DFT results

Cr3WSb8 in P422, -3.6% biaxial strain in the (110) plane | PET-OMat-S (machine-learned potential) | ΔE vs. the undeformed cell 42.27 meV atom⁻¹ | mean biaxial stress (tension positive) -9.009 GPa
Rb2PdHg2Cl8 in C2/m, +1.5% shear strain between [010] and [001] | PBEsol | ΔE vs. the undeformed cell -0.015 meV atom⁻¹ | shear stress 0.025 GPa
AgAuS in P2₁/m, #11, +1% biaxial strain in the (100) plane | rVV10 | ΔE vs. the undeformed cell 0.881 meV atom⁻¹ | mean biaxial stress (tension positive) 0.592 GPa
tetragonal zirconium dioxide, -1% uniaxial strain along [001] | r2SCAN | ΔE vs. the undeformed cell 1.043 meV atom⁻¹ | uniaxial stress σ (positive in tension) -3.000 GPa
Ag₂CuAsTe₄ in I4̄, #82, -1% biaxial strain in the (110) plane | HSE06 | ΔE vs. the undeformed cell 1.356 meV atom⁻¹ | mean biaxial stress (tension positive) -0.728 GPa
Ga2AlNP2 in I-4m2, +1.5% uniaxial strain along [001] | r²SCAN+rVV10 | ΔE vs. the undeformed cell 1.395 meV atom⁻¹ | uniaxial stress σ (positive in tension) 1.813 GPa
fcc iridium in Fm3̄m, #225, -2.25% uniaxial strain along [111], other dimensions held | MEAM (force field) | ΔE vs. the undeformed cell 17.31 meV atom⁻¹ | uniaxial stress σ (positive in tension) -17.93 GPa
beta-magnesium pyrovanadate, +0.8% uniaxial strain along [100] | r2SCAN | ΔE vs. the undeformed cell 0.287 meV atom⁻¹ | uniaxial stress σ (positive in tension) 0.926 GPa